DFT results

[harmonic transition-state theory on rev-vdW-DF2] reaction RuCp2* + H* → Ru(Cp)* + CpH* on Ru(0001) precovered with 10.1 H per nm², slab area 1.59 × 10⁻¹⁴ cm² per cell (remark: this method missed its lab check on clean surfaces' barriers; the search may have missed a lower arrangement of the layer; the path may rise further; only an estimate, as no saddle converged; may be too fast, as any rise to the separated fragments isn't counted): log10 of the forward rate coefficient in s⁻¹ per surface site at 200 °C, for unit coverages of the reactants = -5.8, log10 of the forward rate coefficient in s⁻¹ per surface site at 300 °C, for unit coverages of the reactants = -2.4, log10 of the forward rate coefficient in s⁻¹ per surface site at 400 °C, for unit coverages of the reactants = -0.1
[harmonic transition-state theory on r²SCAN+rVV10//rev-vdW-DF2] Rh(211) surface reaction between an adsorbed hfac ligand and CH₃OH* that produces H(hfac)* and CH₃O*, Hhfac: hexafluoroacetylacetone (enol), hfac: hexafluoroacetylacetonate (remark: the same calculation in rev-vdW-DF2 missed its lab check on barriers; the slab's lower magnetic state isn't used): log10 of the forward rate coefficient in s⁻¹ per surface site at 200 °C, for unit coverages of the reactants = 8.5, log10 of the forward rate coefficient in s⁻¹ per surface site at 300 °C, for unit coverages of the reactants = 9.1, log10 of the forward rate coefficient in s⁻¹ per surface site at 400 °C, for unit coverages of the reactants = 9.6, base-10 logarithm of the per-site reverse rate constant in s⁻¹ at 300 °C and unit coverages = 7.0
[harmonic transition-state theory on r²SCAN+rVV10//rev-vdW-DF2] elementary step CH₃* → CH₂* + H* over Mo(110) in the presence of 5.3 preadsorbed CH₃ species per nm², slab area 1.12 × 10⁻¹⁴ cm² per cell (remark: the same calculation in rev-vdW-DF2 missed its lab check on clean surfaces' barriers): log10 of the forward rate constant in s⁻¹ at 200 °C = 8.6, log10 of the forward rate constant in s⁻¹ at 300 °C = 9.4, log10 of the forward rate constant in s⁻¹ at 400 °C = 9.9
[harmonic transition-state theory on r²SCAN+rVV10//rev-vdW-DF2] the reaction CH3CH(CH3)NCCH3* → CH3C(CH3)NCCH3* + H* on Si-terminated CoSi2(111) (remark: the same calculation in rev-vdW-DF2 missed its lab check on barriers): log10 of the forward rate constant in s⁻¹ at 200 °C = -0.9, log10 of the forward rate constant in s⁻¹ at 300 °C = 1.4, log10 of the forward rate constant in s⁻¹ at 400 °C = 3.1, base-10 logarithm of the per-site reverse rate constant in s⁻¹ at 300 °C and unit coverages = 5.5
[harmonic transition-state theory on optB88-vdW//rev-vdW-DF2] AlBr₂I(a) → AlBrI(a) + Br(a) on the Al-terminated (110) face of Al₃Ta (remark: the same calculation in rev-vdW-DF2 missed its lab check on barriers): log10 of the forward rate constant in s⁻¹ at 200 °C = 8.8, log10 of the forward rate constant in s⁻¹ at 300 °C = 9.4, log10 of the forward rate constant in s⁻¹ at 400 °C = 9.9, base-10 logarithm of the per-site reverse rate constant in s⁻¹ at 300 °C and unit coverages = 11.8, log10 of the reactive uptake coefficient per gas-surface collision at T = 300 °C = 0.0
[harmonic transition-state theory on r²SCAN+rVV10//rev-vdW-DF2] conversion of the ring species cyclo[CH(CH₂CH₃)CH₂CH₂CH₂CH₂]* to cyclo[C(CH₂CH₃)CH₂CH₂CH₂CH₂]* with release of H* onto Ni(111) (remark: the same calculation in rev-vdW-DF2 missed its lab check on barriers): log10 of the forward rate constant in s⁻¹ at 200 °C = 2.2, log10 of the forward rate constant in s⁻¹ at 300 °C = 4.0, log10 of the forward rate constant in s⁻¹ at 400 °C = 5.3, base-10 logarithm of the per-site reverse rate constant in s⁻¹ at 300 °C and unit coverages = 8.2, log10 of the reactive uptake coefficient per gas-surface collision at T = 300 °C = -4.9
[harmonic transition-state theory on r²SCAN+rVV10//rev-vdW-DF2] surface reaction Mo(HI)N(ads) → MoN(ads) + HI(ads) on Mo/N-terminated β-Mo₂N(001) (remark: the same calculation in rev-vdW-DF2 missed its lab check on barriers): log10 of the forward rate constant in s⁻¹ at 200 °C = 8.5, log10 of the forward rate constant in s⁻¹ at 300 °C = 9.2, log10 of the forward rate constant in s⁻¹ at 400 °C = 9.7, base-10 logarithm of the per-site reverse rate constant in s⁻¹ at 300 °C and unit coverages = 11.4
[harmonic transition-state theory on rev-vdW-DF2] elementary step Al(CH₃)₃Cl* → Al(CH₃)₂Cl* + CH₃* on RhAl(110) with mixed Al/Rh termination (remark: this method missed its lab check on barriers; a pose with a barely broken bond is lower): log10 of the forward rate constant in s⁻¹ at 200 °C = 11.0, log10 of the forward rate constant in s⁻¹ at 300 °C = 11.3, log10 of the forward rate constant in s⁻¹ at 400 °C = 11.5
[harmonic transition-state theory on optB88-vdW//rev-vdW-DF2] Hacac* → acac* + H* on the Ir(111) surface, Hacac: acetylacetone (enol), acac: acetylacetonate (remark: the same calculation in rev-vdW-DF2 missed its lab check on barriers): log10 of the forward rate constant in s⁻¹ at 200 °C = 8.9, log10 of the forward rate constant in s⁻¹ at 300 °C = 9.6, log10 of the forward rate constant in s⁻¹ at 400 °C = 10.1, base-10 logarithm of the per-site reverse rate constant in s⁻¹ at 300 °C and unit coverages = 7.4, log10 of the reactive uptake coefficient per gas-surface collision at T = 300 °C = 0.0
[harmonic transition-state theory on RPBE//rev-vdW-DF2] CH₂NH₂(ads) → CHNH₂(ads) + H(ads) on tetragonal MoSi₂(110) (Mo/Si termination): log10 of the forward rate constant in s⁻¹ at 200 °C = 3.4, log10 of the forward rate constant in s⁻¹ at 300 °C = 4.9, log10 of the forward rate constant in s⁻¹ at 400 °C = 6.1, base-10 logarithm of the per-site reverse rate constant in s⁻¹ at 300 °C and unit coverages = 6.7
[harmonic transition-state theory on r²SCAN+rVV10//rev-vdW-DF2] reaction Ti(N(CH3)2)2Cl* + AlH(CH3)2Cl* → TiH(N(CH3)2)2Cl* + Al(CH3)2Cl* on Al-terminated Al3Ti(110) (remark: the same calculation in rev-vdW-DF2 missed its lab check on barriers; only an estimate, as no saddle converged): log10 of the forward rate coefficient in s⁻¹ per surface site at 200 °C, for unit coverages of the reactants = 7.6, log10 of the forward rate coefficient in s⁻¹ per surface site at 300 °C, for unit coverages of the reactants = 8.4, log10 of the forward rate coefficient in s⁻¹ per surface site at 400 °C, for unit coverages of the reactants = 9.0
[harmonic transition-state theory on rev-vdW-DF2] loss of the CH₃CH(CH₂)CH₃ ligand from adsorbed Al(CH₃CH(CH₂)CH₃)(Cp) to form surface-bound Al(Cp) and CH₃CH(CH₂)CH₃ species on Al/Ni-terminated NiAl(110) (remark: this method missed its lab check on barriers): log10 of the forward rate constant in s⁻¹ at 200 °C = 8.4, log10 of the forward rate constant in s⁻¹ at 300 °C = 9.1, log10 of the forward rate constant in s⁻¹ at 400 °C = 9.5, base-10 logarithm of the per-site reverse rate constant in s⁻¹ at 300 °C and unit coverages = 8.5
[harmonic transition-state theory on rev-vdW-DF2] dissociation of adsorbed SiH₂F into adsorbed SiHF and an adsorbed H atom on Si-terminated PtSi(011) (axes b < a < c) (remark: this method missed its lab check on barriers): log10 of the forward rate constant in s⁻¹ at 200 °C = 7.8, log10 of the forward rate constant in s⁻¹ at 300 °C = 8.5, log10 of the forward rate constant in s⁻¹ at 400 °C = 9.0, base-10 logarithm of the per-site reverse rate constant in s⁻¹ at 300 °C and unit coverages = 6.0
[harmonic transition-state theory on optB88-vdW//rev-vdW-DF2] reaction CoCp(CO)* → Co(Cp)* + CO* on Al/Co-terminated CoAl(110) (remark: the same calculation in rev-vdW-DF2 missed its lab check on barriers): log10 of the forward rate constant in s⁻¹ at 200 °C = 11.5, log10 of the forward rate constant in s⁻¹ at 300 °C = 11.8, log10 of the forward rate constant in s⁻¹ at 400 °C = 12.1, base-10 logarithm of the per-site reverse rate constant in s⁻¹ at 300 °C and unit coverages = 7.3
[harmonic transition-state theory on rev-vdW-DF2] the reaction chd* → cyclo[CH2CHCHCHCHCH]* + H* on Si-terminated Mo5Si3(110), chd: 1,3-cyclohexadiene (remark: this method missed its lab check on barriers; the barrier may be too low, as DFT didn't follow the whole path): log10 of the forward rate constant in s⁻¹ at 200 °C = 4.1, log10 of the forward rate constant in s⁻¹ at 300 °C = 5.7, log10 of the forward rate constant in s⁻¹ at 400 °C = 6.9, base-10 logarithm of the per-site reverse rate constant in s⁻¹ at 300 °C and unit coverages = 6.1, log10 of the reactive uptake coefficient per gas-surface collision at T = 300 °C = 0.0
[harmonic transition-state theory on optB88-vdW//rev-vdW-DF2] the reaction Ir(PF3)2* → Ir(PF3)* + PF3* on Al/Ir-terminated IrAl(110) (remark: the same calculation in rev-vdW-DF2 missed its lab check on barriers; an earlier saddle may be higher): log10 of the forward rate constant in s⁻¹ at 200 °C = -0.8, log10 of the forward rate constant in s⁻¹ at 300 °C = 1.5, log10 of the forward rate constant in s⁻¹ at 400 °C = 3.1, base-10 logarithm of the per-site reverse rate constant in s⁻¹ at 300 °C and unit coverages = 2.5
[harmonic transition-state theory on RPBE//rev-vdW-DF2] Al(CH₃)₃* + Ti(CH₃)Cl₃* -> Al(CH₃)₃Cl* + Ti(CH₃)Cl₂* on γ-TiAl(110) with Al termination (remark: close to its periodic image, so may depend on the cell's size; only an estimate, as no saddle converged; further bonds break past the saddle): log10 of the forward rate coefficient in s⁻¹ per surface site at 200 °C, for unit coverages of the reactants = -5.6, log10 of the forward rate coefficient in s⁻¹ per surface site at 300 °C, for unit coverages of the reactants = -2.5, log10 of the forward rate coefficient in s⁻¹ per surface site at 400 °C, for unit coverages of the reactants = -0.3
[harmonic transition-state theory on rev-vdW-DF2] surface step AlI₃* + CuI* → AlI₄* + Cu* on the aluminum-terminated (001) face of θ-CuAl₂ (remark: this method missed its lab check on barriers; further bonds break past the saddle): log10 of the forward rate coefficient in s⁻¹ per surface site at 200 °C, for unit coverages of the reactants = 2.9, log10 of the forward rate coefficient in s⁻¹ per surface site at 300 °C, for unit coverages of the reactants = 4.6, log10 of the forward rate coefficient in s⁻¹ per surface site at 400 °C, for unit coverages of the reactants = 5.8